DFT results

Mo at the Σ = 9 (221)[1-10] symmetric tilt grain boundary in fcc Cu, dopant on Cu site, 2.61 dopant atoms/nm² | DFT-LDA (remark: the functionals differ on the solute's moment) | moment on the Mo solute atom: 0.00 Bohr magnetons